[r2SCAN+rVV10, calibrated] Sb(SO4)Cl [P-1]: IS (121Sb) = -7.52 mm/s
[r2SCAN, calibrated] Cs3SbBr6 [No. 225], element: Sb: IS (121Sb) = -9.90 mm/s